DFT results

We ran r2SCAN+rVV10 shifted to the HSE06 gap on zinc gallium chloride (ZnGa2Cl6) (space group C2/c) and found that its refractive index along the b axis at 589 nm is 1.84, its refractive index at 589 nm for light polarized at 48° to a is 1.86 and its n(589 nm) at 35° from c is 1.89.
When InSnS3 (space group P-31m) is calculated with r2SCAN+rVV10 shifted to the HSE06 gap, the RI at 589 nm (polarization ⊥ c) is 3.45 and the refractive index nc at 589 nm is 3.02.